First-principles data

Task: estimate the rev-vdW-DF2 result for the Ru(0001) slab with a single Sc-for-Ru substitution at 4.2 Å depth.
Answer: height of Sc above the clean surface's top atoms -4.19 Å, displacement of Sc from the lattice site 0.01 Å, distance from Sc to the nearest Ru 2.71 Å, Bader charge of Sc 1.34 e and largest displacement of a host atom 0.09 Å

Task: estimate the rev-vdW-DF2 result for SiHCl3 adsorbed on RhSi(011) (MnP type, b < a < c setting) with Si termination (remark: this method missed its lab check on binding energies).
Answer: harmonic free energy of adsorption at 10 Pa (200 °C) 0.68 eV, harmonic free energy of adsorption at 10 Pa (300 °C) 0.92 eV and harmonic free energy of adsorption at 10 Pa (400 °C) 1.15 eV

Task: estimate the optB88-vdW//rev-vdW-DF2 result for Sc(N(CH3)2)3 adsorbed on Al/Sc-terminated Al3Sc(111) (remark: the same calculation in rev-vdW-DF2 missed its lab check).
Answer: adsorption energy (negative if bound) -2.93 eV and formation energy (against Sc(s), CH4(g), NH3(g) and H2(g)) 1.61 eV

Q: What does harmonic transition-state theory on optB88-vdW//rev-vdW-DF2 give for the reaction star-C4* → CCC* + C* on Al/Rh-terminated RhAl(110) (star-C4: three bare carbon atoms around a fourth) (remark: the same calculation in rev-vdW-DF2 missed its lab check on barriers)?
A: The log10 of the forward rate constant in s⁻¹ (200 °C) is 4.3, the log10 of the forward rate constant in s⁻¹ (300 °C) is 5.9, the log10 of the forward rate constant in s⁻¹ (400 °C) is 7.1 and the log10 of the backward rate constant in s⁻¹ (300 °C, per site at unit coverages) is -0.1.